{"compound": "SiH3SiH2* on Si-terminated IrSi(011) (setting with b < a < c)", "method": "r2SCAN+rVV10//rev-vdW-DF2", "remark": "the same calculation in rev-vdW-DF2 missed its lab check; an adsorbate has partly split", "formation energy (against SiH4(g) and H2(g)) [eV]": -2.38}
{"compound": "sulfur at the (001) twist boundary (Σ5) of fcc copper", "system": "substituting for Cu, 1.56 solute atoms per nm²", "method": "PBEsol + Landauer transport", "remark": "the same calculation in r2SCAN missed its lab check on pure metals' clean boundaries; the solute changed the boundary's structure; may not be converged", "specific resistance added to the clean boundary's [fΩ m²]": 0.202, "specific resistance [fΩ m²]": 0.362, "mean electron reflection probability [%]": 28.7, "Landauer conductance per area [×10¹⁵ S/m²]": 0.7916}
{"compound": "Si3N4", "system": "recoiling N atom, β-Si3N4 structure, off the threefold axes, bonded to 3 Si, 182-atom cell at 0 K, kicked about 3° off [-1010], 55° from pointing at a bonded neighbour, on a line that passes 0.5 Å from the N atom 4.1 Å ahead, one trajectory after a recoil of 17.2 eV", "method": "r2SCAN molecular dynamics", "time of the highest potential energy [fs]": 67.3, "distance of the struck atom from its site (at the highest potential energy) [Å]": 3.14, "closest N-N approach in the cell [Å]": 1.32, "closest N-Si approach in the cell [Å]": 1.48, "closest Si-Si approach in the cell [Å]": 2.65}
{"compound": "elementary step ScHCl2* + H* → ScCl2* + H2* on Al/Sc-terminated Al3Sc(111)", "method": "rev-vdW-DF2", "remark": "this method missed its lab check; the saddle is only one stage's, and another may be higher; DFT didn't follow the whole path", "activation barrier from the separately adsorbed reactants [eV]": 0.87}
{"compound": "ordered Hf0.5Zr0.5O2", "space_group": "Pc, No. 7", "system": "copper-on-hafnium substitution (Cu_Hf), polar orthorhombic phase, Hf and Zr in alternate (001) planes, charge -1, spin 1, about C1 symmetry, nucleus: Hf with 7 O at 2.03 to 2.32 Å, 3.71 Å from the atom with the most spin", "method": "r2SCAN on HSE06 geometries", "remark": "hardly checked against measurements for such a metal; the isotropic part lacks core polarization", "isotropic ¹⁷⁷Hf hyperfine coupling a [MHz]": 1.99, "axial ¹⁷⁷Hf hyperfine coupling b (A∥ = a + 2b) [MHz]": 0.64}
{"compound": "ruthenium (Ru)", "space_group": "P63/mmc, No. 194", "system": "chromium on a lattice site (Cr_Ru)", "method": "RPBE + defect scattering theory", "remark": "it's magnetic in only some functionals", "residual resistivity in the dilute limit (averaged over directions) [μΩ cm per at.%]": 0.961}
{"compound": "4H-silicon carbide", "system": "boron–carbon complex (B_Si–C_i), 4H polytype, charge +1, on the Si site with 4 C at 1.88 to 1.89 Å, atom: B with 3 C at 1.46 to 1.57 Å, part of the defect", "method": "DFT-r2SCAN", "Bader charge of B (ground state) [e]": 1.87}
{"compound": "Hf(NMe2)4 adsorbed on bare anatase TiO2(101)", "system": "coverage 0.52 per nm², intact", "method": "r2SCAN+rVV10", "remark": "not checked against measurements; partly dissociated, with a bond stretched by over 18%", "adsorption energy (negative if bound) [eV]": -3.63}